Simulation summary

## triclinic ordered PdSi0.5Ge0.5S4 (P-1, triclinic)
r²SCAN+D3(BJ) results
remark: doubtful
conduction-band effective mass: 0.56 m_0

## monoclinic Al2Te3 (Cc, monoclinic), 2 GPa
DFT-PBEsol results
remark: doubtful
mean high-frequency relative permittivity: 9.426
n_avg (long-wavelength limit, mean over directions): 3.070